Simulation summary

## the antiphase boundary on (3 1 0) with displacement vector 1/2[1 -1 1] in CsCl-type OsAl
PBEsol results
remark: not checked against measurements
antiphase boundary energy: 0.331 J/m²